First-principles data

When a Zn atom (bonded to 5 O; 3.72 Å from the defect) at an O vacancy holding one H (charge -1; as H on metal; the missing O was bonded to 2 In and 1 Ga; nearest metals In at 1.8 Å, Ga at 2.1 Å, In at 2.4 Å, In at 3.5 Å and Ga at 3.5 Å) in a-InGaZnO4 cooled at a rate of 270 × 10¹² K/s is calculated with LAK on r2SCAN geometries (remark: such values missed their lab check; a learned potential made the glass; it may ionize in a larger cell; metals trap two of the electrons, and in HSE06 such forms are almost never as stable as charge +1), the ⁶⁷Zn NQCC (C_Q) is 16.6 MHz.